* hexagonal ordered W0.75Mo0.25Se2 [P-6m2, hexagonal], at the lattice parameters of W3MoS8: rVV10 frequency of the lowest Γ-point optical mode (negative values denote imaginary frequencies) 26.20 1/cm
* Zr3Se3S2Te [P1]: rVV10 frequency of the lowest Γ-point optical mode (negative values denote imaginary frequencies) 59.76 1/cm
* cubic Ca6ZrSe8 [Fm-3m, cubic]: PET-MAD-S 1.6 (machine-learned potential) frequency of the lowest Γ-point optical mode (negative values denote imaginary frequencies) 77.93 1/cm
* cubic Mg3Te2Cl2 [I2_13, cubic]: PBE0-1/3+SOC frequency of the lowest Γ-point optical mode (negative values denote imaginary frequencies) 37.56 1/cm
* orthorhombic Cd3Hg2S4Te [Imm2, orthorhombic], (100) in-plane biaxial strain of +3%: DFT-LDA frequency of the lowest Γ-point optical mode (negative values denote imaginary frequencies) 20.54 1/cm
* tetragonal BeZnSn2As4 [I-42m, tetragonal]: GGA-PBEsol frequency of the lowest Γ-point optical mode (negative values denote imaginary frequencies) 66.95 1/cm, lattice thermal conductivity at 300 K, averaged over x, y and z 18.18 W/m-K, in-plane (⊥ c) lattice thermal conductivity at 300 K 19.09 W/m-K, c-axis lattice thermal conductivity at 300 K 16.36 W/m-K, κ_l,avg (300 K, no isotope scattering) 18.99 W/m-K
* trigonal CsScBiH [P3m1, trigonal]: PET-MAD-S 1.6 (machine-learned potential) frequency of the lowest Γ-point optical mode (negative values denote imaginary frequencies) 56.86 1/cm
* Zr2CoNi [P21/m]: HSE06 hybrid DFT frequency of the lowest Γ-point optical mode (negative values denote imaginary frequencies) 100.2 1/cm
* CdI2-type VI2 [P-3m1], +3% uniaxial strain along [1-100], other dimensions held: DFT-LDA frequency of the lowest Γ-point optical mode (negative values denote imaginary frequencies) 93.68 1/cm
* zinc-blende AlAs [F-43m], -1% biaxial strain in the (111) plane: r2SCAN+D4 frequency of the lowest Γ-point optical mode (negative values denote imaginary frequencies) 365.9 1/cm, average ε_∞ 8.125, mean long-wavelength refractive index 2.850, refractive index difference n_e − n_o 0.020 [lab value: unstrained AlAs (sphalerite, F-43m): electronic permittivity = 8.16 (extrapolated to high frequency); unstrained AlAs (zincblende, F-43m): refractive index = 3.3 (about 540-590 nm where possible)]
* Cu3Au-type Pt3Sn: HSE06 hybrid DFT frequency of the lowest Γ-point optical mode (negative values denote imaginary frequencies) 94.71 1/cm
* IrCu3 [Pmmm]: HSE06 hybrid DFT frequency of the lowest Γ-point optical mode (negative values denote imaginary frequencies) 72.89 1/cm
* orthorhombic InWO4 [Cmmm, orthorhombic]: MACE-MPA-0 (machine-learned potential) (remark: doubtful: it relaxed to a cell whose proportions differ from the given one's by over 8%) frequency of the lowest Γ-point optical mode (negative values denote imaginary frequencies) 105.2 1/cm
* Sn2Si2CGe3 [Amm2], at 2 GPa: GGA-PBEsol frequency of the lowest Γ-point optical mode (negative values denote imaginary frequencies) 36.60 1/cm
* BaCu2P2 [P4/nmm]: HSE06 hybrid DFT frequency of the lowest Γ-point optical mode (negative values denote imaginary frequencies) 83.18 1/cm
* hexagonal LaPtSb [P6_3mc, hexagonal]: GGA-PBEsol frequency of the lowest Γ-point optical mode (negative values denote imaginary frequencies) 60.31 1/cm